{"formula": "monoclinic ClHORb2", "sg": "#11", "xc": "r2SCAN meta-GGA", "unit-cell parameter a [Å]": 6.635, "unit-cell parameter b [Å]": 4.448, "cell parameter along the c axis [Å]": 8.604, "crystal density [g/cc]": 3.067, "mean nearest-neighbor separation [Å]": 2.114, "lattice parameter β (conventional cell) [degrees]": 107.7}
{"formula": "rhombohedral GaNTi2", "sg": "#160", "xc": "DFT (PBEsol)", "ρ(300 K) [μΩ-cm]": 22}